* Si(100)-(2×1), with one H on each dimer atom, band of the C-C stretch of CH bonded to two C (mixed with the bend of CH bonded to two C; the 3rd highest in wavenumber of 4 such; one mode per cell) at the reacting site after the step Si-H* + SiPh(OMe)3 → Si-SiPh(OMe)2* + MeOH, 1.2 nm² cell: GGA-PBEsol (remark: the product may have lower forms) harmonic wavenumber 1283 cm-1
* bare WC(0001), ending in W, ordered monolayer of the phosphonic acid C12H27O3P (R-PO(OH)2 → RPO3H* + ½ H2, R = dodecyl), 1-molecule cell, 4.55 molecules/nm²: rev-vdW-DF2 (remark: this kind of calculation missed its lab check; such changes were mostly too negative) change in work function on coating -2.88 eV
* OH-terminated m-HfO₂(001) (7.6 bridging OH nm⁻²), surface O atom (bonded to 2 Hf; accepting an H bond from O; 0.9 Å below the adsorbate-free surface's top heavy atom) beside the adsorbed product of the step O-H* + O-HfCl3* → (O)2HfCl2* + HCl (earlier: HfCl4 binds at O-H and loses Cl as HCl), surface coverage 0.95 nm⁻²: r2SCAN on r2SCAN+rVV10 geometries (remark: the product may have lower forms) Bader charge of O (ground state) -1.26 e, Bader charge of O (with the core hole, counting its charge) -0.76 e
* intermediate in the aqueous cleavage of the Si-O bond of Si(OH)3-OGe(OH)3 (a cluster model of SiGe's oxide) by F⁻ with NH4⁺, 3 further explicit waters, etchant at 1 mol/L, its parts already together, associative path; at this point: adduct: B3LYP-D4/C-PCM Si-O distance (bond to the leaving group) 1.736 Å, Si-F distance (new bond) 1.746 Å, angle between the new bond and the bond to the leaving group 178 degrees
* added sulfur atom in amorphous Ta₄N₅, avg. over cells, w/o tunneling: PBEsol + harmonic transition-state theory on rescaled r2SCAN geometries and vibrations (remark: not checked against measurements; a most stable site has a host atom moved to another place, and a lower one may have been missed; a site's energy may be too low, if the glass itself settled; mostly host atoms move at a saddle, so the prefactor is poor; leaves out a cell with no converged saddle; for H in metallic glasses such barriers are mostly above the measured ones; a learned potential made the glass; may be off by several orders of magnitude) log10 of the diffusivity in m²/s (25 °C) -73.7, log10 of the diffusivity in m²/s (100 °C) -60.2, log10 of the diffusivity in m²/s (400 °C) -36.4
* first TS of Ge-Si cleavage (SiGe cluster model GeH₂(SiH₃)-SiH₃, etching species F⁻, aqueous), 1 further explicit water, etchant at 1 mol/L, direct path with no adduct; at this point: Ge-F forms, Ge-O forms and Ge-Si breaks: ωB97M-V/SMD//B3LYP-D4 Ge-Si Wiberg bond order (bond to the leaving group) 0.03, intrinsic atomic orbital charge on the central Ge 0.70 e, intrinsic atomic orbital charge on the leaving Si -0.29 e
* In-Zn-O in the amorphous phase (In:Zn at. ratio 1:2), 24 In atoms, pristine, quenched model 3: r²SCAN (remark: such values missed their lab check, which had only other elements; a learned potential made the glass) mean size of the quadrupole coupling C_Q of ¹¹⁵In (over all) 180 MHz, mean size of the quadrupole coupling C_Q of ¹¹⁵In (over the 9 bonded to 5 O) 203 MHz, mean size of the quadrupole coupling C_Q of ¹¹⁵In (over the 14 bonded to 6 O) 169 MHz
* In-Zn-O in the amorphous phase (In:Zn at. ratio 2:1), In atom (bonded to 5 O; 3.02 Å from the defect) at interstitial H (charge -1; as H on metal; nearest metals Zn at 1.7 Å, In at 2.1 Å, In at 2.2 Å, In at 3.0 Å and In at 3.0 Å): HSE06 on r2SCAN geometries (remark: such values missed their lab check, which had only other elements; a learned potential made the glass; usually not the lowest form at this charge) quadrupole coupling C_Q of ¹¹⁵In 114 MHz
* OH-terminated m-ZrO₂(-111) (4.5 bridging OH nm⁻²), Si atom (bonded to 4 H, and to 2 O of the surface) of intact adsorbed SiH4, surface coverage 0.75 nm⁻²: r2SCAN ΔSCF on r2SCAN+rVV10 geometries (remark: not checked against measurements; a bond of the surface opens) core-level Si 2p3/2 binding-energy shift (relative to Si bonded to 4 H in gaseous SiH4) -1.88 eV, initial-state part of the Si 2p3/2 shift (relative to Si bonded to 4 H in gaseous SiH4) 0.14 eV, final-state (screening) part of the Si 2p3/2 shift (relative to Si bonded to 4 H in gaseous SiH4) -2.02 eV
* initially bare Mo(100), after adsorbing 2.5 Br per nm², 0.79 nm² cell: rev-vdW-DF2//r2SCAN+rVV10 (remark: r2SCAN+rVV10 missed its lab check on level shifts; r2SCAN+rVV10's magnetism here may be an artefact) work function 4.31 eV, change in work function from the unmodified surface -0.05 eV
* CuCl(110), reaction Cu(N2H4)* + N2H4(g) → Cu(N2H4)2* at a top Cu atom (originally bonded to 3 Cl), 1.60 nm² cell: rev-vdW-DF2//r2SCAN+rVV10 (remark: not checked against measurements; the whole slab distorted, so it may not be the real surface) reaction energy of the ligand's uptake -1.19 eV
* 4H-silicon carbide [P6₃mc], Sc-F pair (Sc_Si–Fᵢ), 4H polytype, charge -1, spin 1/2, on the quasi-cubic site of Si, about C1 symmetry, nucleus: Si with 1 F at 1.88 Å and 4 C at 1.89 to 1.97 Å, 1.92 Å from the atom with the most spin: r2SCAN on HSE06 geometries (remark: this charge is never the stable one; the isotropic part lacks core polarization) isotropic ²⁹Si hyperfine coupling a 26.3 MHz, axial ²⁹Si hyperfine coupling b (A∥ = a + 2b) -0.76 MHz
* amorphous indium gallium zinc oxide with an atomic ratio of In:Ga:Zn = 2:1:3, Ga atom (bonded to 4 O; 3.94 Å from the defect) at interstitial H (charge -1; as H on metal; nearest metals Zn at 1.7 Å, Zn at 1.9 Å, Zn at 2.5 Å, Zn at 2.8 Å and Zn at 3.1 Å): HSE06 on r2SCAN geometries (remark: such values missed their lab check; a learned potential made the glass; usually not the lowest form at this charge; includes a lasting rearrangement of the glass) quadrupole coupling C_Q of ⁷¹Ga 4.5 MHz
* amorphous SiO₂ with 4.1 × 10¹⁴ F atoms/cm², etch step (*O)SiF3 + CF2(g) → SiF3-CF2-*O (CF2 inserting into the Si-O back bond; once the site has reacted with 2 HF), pre-reaction Si–F 1.56/1.57/1.57 Å, Si–O 1.60 Å at the reacting Si, 1.60 Å bond cleaved, 1.45 nm² in-plane cell: HSE06-D3(BJ)//r2SCAN+rVV10 (remark: one edge is a state of the slab's back; one patch of a glass that a learned potential made; one site of one small amorphous model; the surface is metastable, as it has a lower form) theoretical gap of the thin slab with its surface states (before the step) 7.71 eV, highest occupied level of the slab (before the step, relative to vacuum) -9.67 eV, lowest unoccupied level of the slab (before the step, relative to vacuum) -1.96 eV, theoretical gap of the thin slab with its surface states (with the products adsorbed) 7.59 eV
* α-Ga2O3 [R-3c], P on O's site, charge +5, P relaxed off the site, like an interstitial beside a vacancy, no free-carrier scattering, 1e20 defects/cm³, averaged over directions: HSE06 (partly with r2SCAN force constants) + T-matrix and Boltzmann transport (remark: the same calculation in r2SCAN missed its lab check on dopants that give free carriers; the defect's scattering is probably a little low) lattice thermal conductivity at 300 K (free paths limited by boundaries to 20 nm) 4.19 W/(m K), lattice thermal conductivity at 300 K (free paths limited by boundaries to 100 nm) 5.53 W/(m K), lattice thermal conductivity at 300 K (free paths limited by boundaries to 1000 nm) 7.54 W/(m K)
* H-covered diamond(001)-2×1, reaction Cl(g) + H* → HCl(g) (abstraction by a radical) at a surface C atom, 1.01 nm² cell: r2SCAN+rVV10 zero-point correction to the adsorption energy before reaction -0.01 eV, zero-point correction to the reaction energy (from the separated reactants to the separated products) -0.16 eV